{"compound": "Sr2PtAmO6", "space_group": "P21/c", "method": "r²SCAN", "mean Bader basin volume (Sr) [Å³]": 16.4, "mean Bader basin volume (Pt) [Å³]": 12.4, "mean Bader basin volume (Am) [Å³]": 15.2, "mean Bader basin volume (O) [Å³]": 13.2}
{"compound": "tetragonal YTiAs", "space_group": "No. 139", "method": "r²SCAN", "field gradient Vzz (Y) [×10²¹ V/m²]": -2.38, "field gradient's asymmetry (Y)": 0.00, "field gradient Vzz (Ti) [×10²¹ V/m²]": -3.45, "field gradient's asymmetry (Ti)": 0.21, "quadrupole coupling size (Ti) [MHz]": 20.6, "highest NQR line (Ti) [MHz]": 4.40}
{"compound": "tetragonal Ti2MnCu", "space_group": "No. 123", "method": "r²SCAN", "mean Bader charge (Ti) [e]": 1.11, "mean Bader charge (Mn) [e]": -1.01, "mean Bader charge (Cu) [e]": -1.22}
{"compound": "tetragonal NbVO4", "space_group": "No. 88", "method": "r²SCAN+U", "electrons per atom (filled shells, Nb 4d)": 2.5, "band centre from the valence band top (filled shells, Nb 4d) [eV]": -5.60, "electrons per atom (filled shells, V 3d)": 3.1, "band centre from the valence band top (filled shells, V 3d) [eV]": -2.37, "electrons per atom (filled shells, O 2p)": 4.9, "band centre from the valence band top (filled shells, O 2p) [eV]": -4.37}